nickel(II) chloride (NiCl2) in C2/m / optB86b-vdW (remark: not the ground state) / largest local spin magnetic moment μ_spin 1.440 μ_B [expt.: NiCl2 (CdCl2 type, R-3m): ordered moment = 2.11 μB (for Ni)]